First-principles data

We ran PET-OMAD-S (machine-learned potential) on the (001) surface of Au2Cu3Al2 in C2/m (18.9 Å film) and found that its E_surf is 1.2 J m⁻².